Within vdW-DF-C09, GeSc₄SiZn₆ [Fmm2, #42] (remark: doubtful: the cell and its end members may not have kept one structure) is found to have an excess enthalpy over a mechanical mixture of Fmmm Sc₂Zn₃Si and Fmmm Sc₂Zn₃Ge of -0.003 meV atom⁻¹.